Q: What does rMS-RPBEl give for trigonal Sn2SSeTe2 [P3m1] (remark: doubtful: it includes the strain energy of another functional's geometry)?
A: The formation energy is -0.09 eV/atom.

Task: estimate the r2SCAN result for orthorhombic MnCo2Sn3 [Cmmm] (+1% (100) biaxial strain).
Answer: net magnetic moment 0.97 μB/atom